DFT results

PbCdSe2 in R3m was studied in rev-vdW-DF2, where its harmonic average of the effective mass of holes over crystal directions equals 0.808 m_0. Within DFT-PBEsol, Zr3Ge3N8 in No. 146 (remark: doubtful) is found to have a harmonic average of the effective mass of holes over crystal directions of 1.874 m_0.